- Sn2KRb3I12 in P1: r²SCAN formation energy -1.17 eV/atom
- tricopper germanide(311) surface in Pm-3m, film 5.5 angstroms in thickness: LDA vacuum work function 4.74 eV; vs experiment: Cu3Ge (Pmmn): work function 4.47 eV (epitaxial film on sapphire, average value, Kelvin probe force microscopy)
- Ga3In4P6As in Imm2, Sb at the P position (site 6 of 6), 1 out of 12: r²SCAN a-axis lattice constant 4.090 angstrom, b-axis lattice constant 4.082 angstrom, cell length c 40.70 angstrom, average distance from the impurity site to the 4 nearest atoms 2.668 angstrom, ΔV_atom/V_atom 2.461 %
- Mo5W4Ta(101) surface in P4/mmm, film 12.4 angstroms in thickness: LDA vacuum work function 3.70 eV